{"formula": "As4CdGeSiZn", "sg": "I-4, #82", "xc": "DFT-PBEsol", "m_e* [m0]": 0.03}
{"formula": "MgHf2O5", "sg": "Cmcm", "xc": "DFT (r2SCAN)", "remark": "doubtful", "m_e* [m0]": 0.51}
{"formula": "CdCl2", "sg": "Fdd2, #43", "xc": "DFT-PBEsol", "m_e* [m0]": 0.46}
{"formula": "S4TeZr", "sg": "C2/m, #12", "xc": "GLLB-SC", "remark": "doubtful", "m_e* [m0]": 0.31}
{"formula": "CGe", "sg": "Cmc21, #36", "xc": "GFN1-xTB (tight binding)", "m_e* [m0]": 0.40}
{"formula": "As2B5PSb2", "sg": "Imm2, #44", "xc": "DFT-PBEsol", "remark": "doubtful: the gap is so narrow that the bands may be inverted", "m_e* [m0]": 0.34}
{"formula": "Na2Sc2TiSn3O12", "sg": "R3", "xc": "DFT-PBEsol", "m_e* [m0]": 0.56}
{"formula": "Cs4O4Ru", "sg": "C2/m, #12", "xc": "DFT-PBEsol", "remark": "doubtful: the gap is so narrow that the bands may be inverted", "m_e* [m0]": 3.01}
{"formula": "HgMg2S2Te", "sg": "P3m1, #156", "xc": "AK13", "m_e* [m0]": 0.31}
{"formula": "Ba3CaO4", "sg": "Pm-3m, #221", "xc": "rSCAN", "m_e* [m0]": 0.53}
{"formula": "Cs3RbPd2Se4", "sg": "Cm", "xc": "vdW-DF-cx", "m_e* [m0]": 0.87}
{"formula": "IrLiSbSc", "sg": "F-43m, #216", "xc": "DFT-PBEsol", "m_e* [m0]": 0.84}
{"formula": "Cd4HgS4Se", "sg": "Imm2", "xc": "DFT-PBEsol", "m_e* [m0]": 0.06}
{"formula": "CdCl6InRb", "sg": "P312, #149", "xc": "N12", "m_e* [m0]": 0.77}
{"formula": "AgBSe2", "sg": "P-1, #2", "case": "two-dimensional structure, 1 layer", "xc": "N12-SX", "m_e* [m0]": 0.54}
{"formula": "KLi2Na2Rb3Te4", "sg": "Fmm2, #42", "xc": "hybrid DFT (HSE06)", "m_e* [m0]": 0.24}